## bare W(110) vs. a-SiO₂ (4.1 OH/nm²), initial uptake of (cyclopentadienyl)tris(dimethylamido)hafnium after the inhibitor butanal (100 Pa; a full layer wherever it stays), 10 Pa precursor partial pressure
transition-state theory on optB88-vdW//r2SCAN+rVV10 (no better than guessing on published processes) results
remark: r2SCAN+rVV10 missed its lab check on sticking probabilities; first steps on ideal surfaces, not a film's selectivity; one patch of a glass that a learned potential made; the slab has a lower form; this approach missed its lab check on selectivity; uptake on W(110) may be too low
log10 of the W(110)/SiO₂ uptake rate ratio at 150 °C: -24.3
log10 of the W(110)/SiO₂ uptake rate ratio at 250 °C: -21.8
log10 of the W(110)/SiO₂ uptake rate ratio at 350 °C: -20.0